YInI (P-3m1) | rev-vdW-DF2 | heat of formation -1.03 eV per atom
Ru2Pt4CoCu (C222) | r2SCAN | magnetic moment per atom 0.41 μB per atom
VMn2Si (P4/mmm), (001)-plane biaxial strain: +1.5% | WC | mean atomic volume 11.3 Å^3/atom
Cs4KCuO2Se (P4/mmm) | PBEsol+D3(BJ) | theoretical band gap Eg 0.74 eV
Pb3CdS3Se (R3m) | PBEsol | effective mass of electrons 0.23 mₑ
OsRuRh8 (P2/m), -2% biaxial strain in the (100) plane | HSE06 | theoretical band gap Eg 0.00 eV
C4H6Cl10Ge4 (P-1) | MGGAC | theoretical smallest valence-to-conduction band gap at the same k-point 5.179 eV
Cs2FeF5 (P4/mmm) | PET-OMat-S (machine-learned potential) | modulus of rigidity (Hill average) 11.38 GPa | VRH Young's modulus 28.88 GPa | ω_max(Γ) of the simulation cell 491.3 cm⁻¹ | Poisson's ratio from the Hill-averaged bulk and shear moduli 0.269 | longitudinal wave speed cL in a polycrystal 3.093 km s⁻¹ | polycrystalline shear wave velocity 1.739 km s⁻¹